First-principles data

crystal  space group  system  method  remark  result
ScPtP  Pnma  hole carriers  HSE06+SOC  -  Seebeck coefficient (1e+18 cm⁻³ doping, 900 K) -22 uV/K; Seebeck coefficient (1e+19 cm⁻³ doping, 900 K) -21 uV/K; Seebeck coefficient (1e+20 cm⁻³ doping, 900 K) -8 uV/K; Seebeck coefficient (1e+21 cm⁻³ doping, 900 K) 49 uV/K
Na2GeO3  Cmc2_1  hole carriers  r2SCAN+SOC  -  Seebeck coefficient (1e+18 cm⁻³ doping, 900 K) 855 uV/K; Seebeck coefficient (1e+19 cm⁻³ doping, 900 K) 657 uV/K; Seebeck coefficient (1e+20 cm⁻³ doping, 900 K) 458 uV/K; Seebeck coefficient (1e+21 cm⁻³ doping, 900 K) 259 uV/K
K2MgB4N4H20  I41/a  electrons  HSE06+SOC  -  Seebeck coefficient (1e+18 cm⁻³ doping, 900 K) -637 uV/K; Seebeck coefficient (1e+19 cm⁻³ doping, 900 K) -439 uV/K; Seebeck coefficient (1e+20 cm⁻³ doping, 900 K) -244 uV/K; Seebeck coefficient (1e+21 cm⁻³ doping, 900 K) -64 uV/K
Ca3BN3  P4/mmm  hole carriers  HSE06+SOC  -  Seebeck coefficient (1e+18 cm⁻³ doping, 900 K) 694 uV/K; Seebeck coefficient (1e+19 cm⁻³ doping, 900 K) 498 uV/K; Seebeck coefficient (1e+20 cm⁻³ doping, 900 K) 300 uV/K; Seebeck coefficient (1e+21 cm⁻³ doping, 900 K) 108 uV/K
monoclinic Ba2BiTaO6  -  hole carriers  HSE06+SOC  -  Seebeck coefficient (1e+18 cm⁻³ doping, 900 K) 653 uV/K; Seebeck coefficient (1e+19 cm⁻³ doping, 900 K) 455 uV/K; Seebeck coefficient (1e+20 cm⁻³ doping, 900 K) 264 uV/K; Seebeck coefficient (1e+21 cm⁻³ doping, 900 K) 110 uV/K
chalcopyrite LiInSe2  I-42d  conduction electrons  r2SCAN+SOC  -  Seebeck coefficient (1e+18 cm⁻³ doping, 900 K) -467 uV/K; Seebeck coefficient (1e+19 cm⁻³ doping, 900 K) -274 uV/K; Seebeck coefficient (1e+20 cm⁻³ doping, 900 K) -112 uV/K
AgAl3As2Te2  P-4m2  hole carriers  HSE06+SOC  -  Seebeck coefficient (1e+18 cm⁻³ doping, 900 K) 739 uV/K; Seebeck coefficient (1e+19 cm⁻³ doping, 900 K) 541 uV/K; Seebeck coefficient (1e+20 cm⁻³ doping, 900 K) 343 uV/K; Seebeck coefficient (1e+21 cm⁻³ doping, 900 K) 140 uV/K
Ba2GaSnP  P21/m  holes  r2SCAN+SOC  The undoped crystal's own electrons and holes change the coefficient by 10 μV/K or more up to 10¹⁹ per cm³ at 300 K, up to 10²⁰ at 600 K and up to 10²⁰ at 900 K, and the second set's often at heavier doping and lower temperature too. Those values hang on the gap, and on giving electrons and holes the same relaxation time. r2SCAN usually makes a gap too narrow. HSE06 gives these bands a gap of 0.25 eV  Seebeck coefficient (1e+18 cm⁻³ doping, 900 K) 27 uV/K; Seebeck coefficient (1e+19 cm⁻³ doping, 900 K) 34 uV/K; Seebeck coefficient (1e+20 cm⁻³ doping, 900 K) 85 uV/K; Seebeck coefficient (1e+21 cm⁻³ doping, 900 K) 47 uV/K